First-principles data

trigonal WSnS₃Se (P3m1); PBE+D3(BJ); average volume per atom 20.2 Å3/atom